First-principles data

formula, space group, expt., method, result
MgZnS2, Pna21, -, HSE06 hybrid DFT, calculated least direct gap 3.97 eV; density 2.99 g/cm³; energy above competing phases 14 meV/atom
BiSbSe3, Pnma, -, HSE06+D3, calculated least direct gap 1.27 eV; calculated band gap with spin-orbit coupling 0.86 eV; density 7.24 g/cm³; energy above competing phases -2 meV/atom
Cs7SbTe2, Cmc21, -, HSE06 hybrid DFT, calculated least direct gap 0.50 eV; calculated band gap with spin-orbit coupling 0.34 eV
CdIn2Te4 (cadmium indium telluride), P-42m, "CdIn2Te4 (I-4): smallest direct gap 1.25 eV (293 K, unpolarized, optical absorption)", HSE06 hybrid DFT, calculated least direct gap 1.53 eV
Li2Ta5Ru3Ir3Al2Sn3, C2, -, r2SCAN meta-GGA, calculated least direct gap 0.78 eV
LiCa2ICl4, P-1, -, HSE06 hybrid DFT, calculated least direct gap 6.24 eV
Zn4PS2Br, I-42m, -, HSE06 hybrid DFT, calculated least direct gap 2.80 eV; calculated band gap with spin-orbit coupling 2.75 eV
NaNbTe2, P-6m2, -, HSE06 hybrid DFT, calculated least direct gap 1.18 eV; calculated band gap with spin-orbit coupling 0.55 eV